Simulation summary

Hf₃As₂S₃ (P6̄2m) was studied in r²SCAN (remark: doubtful: it includes the strain energy of another functional's geometry), where its formation energy per atom equals -1.27 eV per atom.

Al₂Fe₆C (P4/mmm) was studied in PBEsol, where its a-axis lattice constant equals 3.748 angstrom and its cell length c equals 6.886 angstrom.

Within r2SCAN+D3(BJ), a neutral vacancy on the C sublattice (next to 3 Hf and 3 Zr) in Zr₄Hf₄C₃N₅ (P1) (32-atom cell) is found to have a near-Fermi-level density of states (DOS, window half-width ≈ 0.4 eV) of 0.256 states/eV per atom.

Within PBEsol, a sheet of NiTiCl6 (R3) (1 layer) (remark: doubtful) is found to have a harmonic average of the effective mass of holes over crystal directions of 3.679 m_e.